* outward hopping of O at the Si termination of ZrSi₂(021), axes c < a < b, the most weakly bound atom of an adsorbed layer of 4.9 O atoms/nm² (3 per cell), with the others left on the surface, from its most stable site up to 2.58 Å deep to that on the surface: r²SCAN+rVV10 + harmonic transition-state theory on rescaled rev-vdW-DF2 geometries and vibrations (remark: not checked against measurements) log10 of the rate constant in s⁻¹ (200 °C) 4.2, log10 of the rate constant in s⁻¹ (300 °C) 5.7, log10 of the rate constant in s⁻¹ (400 °C) 6.8
* a-Na₂Si₂O₅, reaction Si-O + HF → Si-F + H-O of one molecule with one Si-O bond, one typical bond, r = 1.67 Å, θ(Si–O–Si) = 128°, nearest neighbors of attacked Si: 4 O, of leaving O: 2 Si: transition-state theory on r²SCAN+rVV10 (remark: not checked against measurements; a learned potential made the glass; other bonds change too; may be several orders of magnitude too high; the search is unsure in glasses with a metal; the highest of 2 saddles; includes the molecule's move from another atom, where it may react more easily; rough, as the saddle's unstable mode wasn't resolved; no tunnelling or back reaction) log10 of the rate constant in s⁻¹ (once the molecule is beside the bond, 25 °C) -15.7
* a-Y₂O₃, reaction Y-O + NH3 → Y-NH2 + H-O of one molecule with one Y-O bond, for one 2.44 Å bond chosen as representative, with 6 O around the Y under attack and 4 Y around the leaving O, at 100°, 106° and 142° to the bond: transition-state theory on r²SCAN+rVV10 (remark: not checked against measurements; a learned potential made the glass; other bonds change too; may be several orders of magnitude too high; the search is unsure in glasses with a metal; includes the molecule's move from another atom, where it may react more easily; the attacked bond doesn't fully break; no tunnelling or back reaction) log10 of the rate constant in s⁻¹ (once the molecule is beside the bond, 25 °C) -10.6
* inward diffusion of B at the stepped Ru(10-15) surface, 1.0 B atoms/nm², from its most stable site on the surface to that up to 2.15 Å deep: BEEF-vdW + harmonic transition-state theory on rescaled rev-vdW-DF2 geometries and vibrations (remark: not checked against measurements; the highest saddle may be that of a move along the surface; the saddle leads to a state with a displaced host atom) log10 of the rate constant in s⁻¹ (200 °C) -5.0, log10 of the rate constant in s⁻¹ (300 °C) -1.8, log10 of the rate constant in s⁻¹ (400 °C) 0.4